crystal; space group; theory; remark; energy of mixing ΔE_mix (reference states: Mo2Ge and Mo2B, both in space group P-31m) [meV atom⁻¹]
Mo6BGe2; P-31m; DFT-HSE06; doubtful: the cell and its end members may not have kept one structure; 2.607